Calculated properties

compound	symmetry	theory	result
NaBaPuCl6	P-31c	r²SCAN+rVV10	ΔE to next VB (same spin) 0.00 eV; energy distance to the opposite-spin VBM 2.58 eV
caledonite (Pb5Cu2(CO3)(SO4)3(OH)6)	-	r²SCAN+rVV10	ΔE to next VB (same spin) 0.00 eV
FeTaNbO6	P4_2nm	r²SCAN+U	ΔE to next VB (same spin) 0.00 eV
Rb3CuPd2F9	C2/m	r²SCAN	ΔE to next VB (same spin) 0.08 eV
MnSO3 (manganous sulfite)	P2_1/c	r²SCAN+U	ΔE to next VB (same spin) 0.00 eV
Sr2MgNpS5	Cmc2_1	r²SCAN	ΔE to next VB (same spin) 0.00 eV
SrCrAtO6	P312	r²SCAN	ΔE to next VB (same spin) 0.10 eV
CsCuFe2Cl8	C2/m	r²SCAN+U+rVV10	ΔE to next VB (same spin) 0.02 eV